crystal	symmetry	system	functional	work function Φ [eV]	measured
CuO (copper(II) oxide)	P4$_2$/mmc	(101) slab, 5.1 Å thick film	revPBE+D3(BJ)	5.56	CuO (tenorite, C2/c): work function = 5.3 eV
ScGa	Pm-3m	(110) slab, 4.7 Å thick film	r2SCAN	3.63	-
TaNbC$_2$	P4/mmm	(110) slab, 8.9 Å thick film	optB86b-vdW	3.72	-
Ni$_2$GeSi	Pmm2	(110) slab, 9.1 Å thick film	PBEsol	4.74	-
HfZr$_2$CN$_2$	P-3m1	(10-10) slab, 11.2 Å thick film	PBEsol	3.58	-
AgY	Pm-3m	(110) surface, 10.1 Å film	PBEsol	3.36	-
3R-copper indium oxide	-	(10-10) slab, 3.8 Å thick film	LDA	5.28	-
PtNi$_3$Al$_4$	P4/mmm	(110) slab, 6.1 Å thick film	r²SCAN+rVV10	4.94	-
Ni3Al4	C2/m	(001) surface, 9.0 Å film	PBEsol	4.51	-
WCoSi	Pnma	(100) slab, 6.0 Å thick film	PW91	4.60	-
FeTaSe$_4$	Cm	freestanding sheet, 1L nanosheet	optB88-vdW	5.07	-
HfTaNbC3	Imm2	(010) surface, 6.7 Å film	PBEsol	3.39	-